Within r²SCAN+rVV10, hexagonal NbSi₂ is found to have a lattice constant a of 4.787 Å and a c-axis length of 6.573 Å. As measured, it has a = 4.797, c = 6.592 Å (CrSi2 type).